Simulation summary

solution-phase reaction CH$_3$COOH + Si(NH$_2$)$_3$(NHSiH$_3$) → Si(NH$_2$)$_3$(OC(O)(CH$_3$)) + SiH$_3$(NH$_2$) (solvent: water), 1 molar in pure water, molecules treated as undissociated, explicit solvent omitted
functional: DLPNO-CCSD(T)/CBS//B3LYP-D4 plus ωB97M-V/SMD solvation
remark: checked against only a few measurements
G(products) − G(reactants) at 25 °C: -24.4 kJ/mol

gas-phase reaction CH3N(CH3)CH2CH2NCH2 → CH3N(CH3)CH2CH2 + CH2N
functional: a collision-limit estimate on r2SCAN-D4//PBE0-D3(BJ) with Lindemann falloff
remark: not checked against measurements
log10 of an upper bound on the rate constant in s⁻¹ at 300 °C, in 100 Pa of N$_2$: -4.6